Simulation summary

Si(110), with one H on each top Si atom, etch step (*Si)(*SiH)2SiF + H2O(g) → (*Si)(*SiH)SiF(OH) + *SiH2 (H2O breaking the Si-Si chain bond), 1.25 nm² cell by transition-state theory on HSE06-D3(BJ)//r2SCAN+rVV10 (remark: r2SCAN+rVV10 missed its lab check on barriers) => log10 reaction rate (s⁻¹ per free site, from gas, 1 Torr, 25 °C) -26.0, log10 reaction rate (s⁻¹ per free site, from gas, 1 Torr, 250 °C) -13.8, log10 reaction rate (s⁻¹ per free site, from gas, 1 Torr, 600 °C) -7.2, common logarithm of the rate coefficient in s⁻¹ for crossing the barrier from the adsorbed state at 25 °C -20.0, common logarithm of the rate coefficient in s⁻¹ for crossing the barrier from the adsorbed state at 250 °C -6.9